First-principles data

| Compound | Space group | Method | Result |
|---|---|---|---|
| Bi₂O₂(SeO₄) | Ccce, No. 68 | DFT (r2SCAN) | mean Bader charge (Bi) 2.05 e; mean Bader charge (Se) 2.96 e; mean Bader charge (O) -1.18 e |
| LaZr₄Se₈ | R-3m, No. 166 | r2SCAN+rVV10 | mean Bader charge (La) 1.79 e; mean Bader charge (Zr) 1.89 e; mean Bader charge (Se) -1.17 e |
| BaTeO₄ | I4₁/a, No. 88 | DFT (r2SCAN) | mean Bader charge (Ba) 1.69 e; mean Bader charge (Te) 3.21 e; mean Bader charge (O) -1.23 e |
| MnTcO₄F | C2/m, No. 12 | r2SCAN+U | mean Bader charge (Mn) 1.70 e; mean Bader charge (Tc) 2.62 e; mean Bader charge (O) -0.88 e; mean Bader charge (F) -0.79 e |
| YRhAl₄ | Cmcm, No. 63 | DFT (r2SCAN) | mean Bader charge (Y) 1.55 e; mean Bader charge (Rh) -4.13 e; mean Bader charge (Al) 0.64 e |
| Y₂BC | C2/m, No. 12 | r2SCAN+rVV10 | mean Bader charge (Y) 1.40 e; mean Bader charge (B) -0.18 e; mean Bader charge (C) -2.51 e |
| Y₂AuSi | P2₁/m, No. 11 | DFT (r2SCAN) | mean Bader charge (Y) 1.71 e; mean Bader charge (Au) -1.85 e; mean Bader charge (Si) -1.57 e |
| ScCu₄Zn₈ | I4/mmm, No. 139 | DFT (r2SCAN) | mean Bader charge (Sc) 1.58 e; mean Bader charge (Cu) -0.32 e; mean Bader charge (Zn) -0.04 e |
| BaLaCuS₃ | Pnma, No. 62 | r2SCAN+rVV10 | mean Bader charge (Ba) 1.48 e; mean Bader charge (La) 1.88 e; mean Bader charge (Cu) 0.41 e; mean Bader charge (S) -1.25 e |
| cubic perovskite BaGeO₃ | Pm-3m, No. 221 | DFT (r2SCAN) | mean Bader charge (Ba) 1.57 e; mean Bader charge (Ge) 2.47 e; mean Bader charge (O) -1.35 e |
| Hf2FeCo | Fm-3m | DFT (r2SCAN) | mean Bader charge (Hf) 1.33 e; mean Bader charge (Fe) -1.34 e; mean Bader charge (Co) -1.31 e |
| La4PtPTe2 | P2/m | r2SCAN+rVV10 | mean Bader charge (La) 1.59 e; mean Bader charge (Pt) -1.89 e; mean Bader charge (P) -1.83 e; mean Bader charge (Te) -1.32 e |